Simulation summary

DFT-PBE gives WIrO4 (P21/c, no. 14) a near-Fermi-level density of states (DOS, window half-width ≈ 0.4 eV) of 0.406 states/eV per atom, a shear modulus (VRH average) of 88.23 GPa and a VRH-averaged elastic modulus E of 236.0 GPa.

optB88-vdW predicts that Si7C6Ge (Cm) has a near-Fermi-level density of states (DOS, window half-width ≈ 0.4 eV) of 0.069 states/eV per atom.

DFT-PBE gives a copper atom occupying a ruthenium lattice site in RuCoAl2 (Fm-3m, no. 225) (1 out of 8) a near-Fermi-level density of states (DOS, window half-width ≈ 0.4 eV) of 0.424 states/eV per atom.

DFT-PBE predicts that HfZrMo2S8 (Pm) (remark: doubtful) has a near-Fermi-level density of states (DOS, window half-width ≈ 0.4 eV) of 0.175 states/eV per atom.

DFT-PBE gives a neutral nitrogen-site vacancy in Hf3CN2 (I4/mmm, no. 139) (calculated in a cell of 30 atoms) a near-Fermi-level density of states (DOS, window half-width ≈ 0.4 eV) of 0.239 states/eV per atom.

DFT-PBEsol predicts that Mn4Pt5Ni7 (Cmm2) has a near-Fermi-level density of states (DOS, window half-width ≈ 0.4 eV) of 0.948 states/eV per atom, a spin polarisation near the Fermi level of 17.42 % and a maximum spin magnetic moment on a single atom of 3.252 μB.

TPSS predicts that a boron atom occupying a silicon lattice site (next to 1 C) in CSi3 (P3m1, no. 156) (1 out of 27) has a near-Fermi-level density of states (DOS, window half-width ≈ 0.4 eV) of 0.169 states/eV per atom.

DFT-PBEsol predicts that Ge substituting for Si (next to 2 Co, 2 Ni and 6 Si) in CoNi3Si8 (Cmmm) (1 in 16) has a near-Fermi-level density of states (DOS, window half-width ≈ 0.4 eV) of 0.222 states/eV per atom.

DFT-PBEsol gives MgRuSn4 (I4/mcm) a near-Fermi-level density of states (DOS, window half-width ≈ 0.4 eV) of 0.238 states/eV per atom.

DFT-PBEsol predicts that V substituting for Ti in TiWGe2Si2 (F222) (25% V) has a near-Fermi-level density of states (DOS, window half-width ≈ 0.4 eV) of 0.416 states/eV per atom.

DFT-PBE gives a neutral indium-site vacancy in AgCuIn4 (I422, no. 97) (calculated in a cell of 24 atoms) a near-Fermi-level density of states (DOS, window half-width ≈ 0.4 eV) of 0.408 states/eV per atom.

DFT-PBEsol predicts that a germanium atom occupying an antimony lattice site in Bi2SbSe3 (P-3m1, no. 164) (1 out of 4) has a near-Fermi-level density of states (DOS, window half-width ≈ 0.4 eV) of 0.504 states/eV per atom.